DFT results

r²SCAN+rVV10 run on Pca2_1 Hf0.5Zr0.5O2(001) ferroelectric capacitor with RuAl(110) top and bottom electrodes in short circuit, 8 cation planes thick, ordered alloy, CsCl-type RuAl strained to fit the film, abrupt single-domain model, polarization counted from cubic fluorite, with 1/2 O removed and 1/2 N added for each outermost cation at its top interface, polarized toward the top interface, at the interface that the polarization points away from (remark: not checked against measurements) finished: distance from the film's outermost cations to the electrode's first plane = 2.72 Å, buckling of the electrode's first plane = 0.27 Å, Bader charge of the nearer half of the electrode = 3.96 e/nm², mean Bader charge of the film's outermost O = -1.39 e, greatest height of the film's O beyond its outermost cations = 1.56 Å
r²SCAN+rVV10 run on PbTiO3(001) slab in the tetragonal P4mm phase between two O-terminated IrO2(110) contacts held at equal potential, 11 cation planes thick, ending in TiO2, rutile IrO2 strained to fit the film, abrupt single-domain model, at the interface that the polarization points away from (remark: not checked against measurements; an electrode reconstructed; the film reconstructed here) finished: distance from the film's outermost cations to the electrode's first plane = 1.89 Å, buckling of the electrode's first plane = 0.10 Å, Bader charge of the nearer half of the electrode = 0.34 e/nm², mean Bader charge of the film's outermost O = -1.01 e, greatest height of the film's O beyond its outermost cations = 1.05 Å
r²SCAN+rVV10 run on ferroelectric Pca2_1 ZrO2(111) film sandwiched between Ru(0001) electrodes under short-circuit conditions, 6 cation planes thick, hcp Ru strained to fit the film, abrupt single-domain model, polarization counted from cubic fluorite, with 1 O added for each outermost cation at its top interface, polarized away from the top interface, at the interface that the polarization points away from (remark: not checked against measurements; the film reconstructed here) finished: distance from the film's outermost cations to the electrode's first plane = 3.58 Å, buckling of the electrode's first plane = 0.15 Å, Bader charge of the nearer half of the electrode = 7.77 e/nm², mean Bader charge of the film's outermost O = -1.06 e, greatest height of the film's O beyond its outermost cations = 2.39 Å
r²SCAN+rVV10 run on shorted capacitor of wurtzite Al0.67Sc0.33N (0001) on Mo(110) and under Ti-ended TiN(111), 8 cation planes thick, ordered alloy with zigzag chains of the rarer cation, bcc Mo and rock-salt TiN strained to fit the film, abrupt single-domain model, polarized away from the top interface, at the interface that the polarization points toward (remark: not checked against measurements; the top electrode is strained by up to 5.6%) finished: distance from the film's outermost cations to the electrode's first plane = 2.59 Å, buckling of the electrode's first plane = 0.44 Å, Bader charge of the nearer half of the electrode = -3.27 e/nm², mean Bader charge of the film's outermost N = -2.21 e, greatest height of the film's N beyond its outermost cations = -0.32 Å
r²SCAN+rVV10 run on wurtzite Al0.67Sc0.33N(0001) film sandwiched between two Mo(110) electrodes under short-circuit boundary conditions, 8 cation planes thick, ordered alloy with zigzag chains of the rarer cation, bcc Mo strained to fit the film, abrupt single-domain model, with 1/3 N removed and 1/3 O added for each outermost cation at its top interface, polarized toward the top interface, at the interface that the polarization points away from (remark: not checked against measurements) finished: distance from the film's outermost cations to the electrode's first plane = 2.55 Å, buckling of the electrode's first plane = 0.28 Å, Bader charge of the nearer half of the electrode = 3.26 e/nm², mean Bader charge of the film's outermost N = -2.02 e, greatest height of the film's N beyond its outermost cations = 0.86 Å
r²SCAN+rVV10 run on wurtzite Al0.86B0.14N(0001) film sandwiched between two Al(111) electrodes under short-circuit boundary conditions, 8 cation planes thick, ordered alloy with zigzag chains of the rarer cation, fcc Al strained to fit the film, abrupt single-domain model, at the interface that the polarization points toward (remark: not checked against measurements; the electrode is strained by up to 5.2%; an electrode reconstructed) finished: distance from the film's outermost cations to the electrode's first plane = 2.66 Å, buckling of the electrode's first plane = 0.28 Å, Bader charge of the nearer half of the electrode = -2.60 e/nm², mean Bader charge of the film's outermost N = -2.39 e, greatest height of the film's N beyond its outermost cations = -0.49 Å
r²SCAN+rVV10 run on orthorhombic (Pca2_1) Hf0.5Zr0.5O2(001) ferroelectric capacitor with Ta-terminated TaN(111) electrodes at zero bias, 8 cation planes thick, ordered alloy, rock-salt TaN strained to fit the film, abrupt single-domain model, polarization counted from cubic fluorite, with 1/2 O removed for each outermost cation at its top interface, polarized away from the top interface, at the interface that the polarization points away from (remark: not checked against measurements; an electrode reconstructed) finished: distance from the film's outermost cations to the electrode's first plane = 2.72 Å, buckling of the electrode's first plane = 0.07 Å, Bader charge of the nearer half of the electrode = 0.99 e/nm², mean Bader charge of the film's outermost O = -1.36 e, greatest height of the film's O beyond its outermost cations = 1.43 Å
r²SCAN+rVV10 run on shorted capacitor with tetragonal (P42/nmc) HfO2(100) meeting the terminal N plane of TiN(111) at both interfaces, 8 cation planes thick, clamped to the polar phase's lattice, pseudocubic indices, fourfold axis in the plane along the polar phase's long axis, rock-salt TiN strained to fit the film, abrupt single-domain model, at the wider of its two interfaces (remark: not checked against measurements; an electrode reconstructed; the film reconstructed here) finished: distance from the film's outermost cations to the electrode's first plane = 3.24 Å, buckling of the electrode's first plane = 0.30 Å, Bader charge of the nearer half of the electrode = 0.46 e/nm², mean Bader charge of the film's outermost O = -1.29 e, greatest height of the film's O beyond its outermost cations = 0.91 Å